DFT results

| Compound | Space group | Functional | Density of states within about 0.4 eV of the Fermi level [states/eV per atom] | Spin polarisation near the Fermi level [%] | Largest spin moment on one atom [μB] |
|---|---|---|---|---|---|
| Fe3Ni2Pt | Pmma, no. 51 | HISS | 0.234 | -17.76 | 3.488 |